formula, space group, theory, atomic volume [A^3/atom]
Fe3Ni6PdPt2, Pmm2, DFT (PBEsol), 12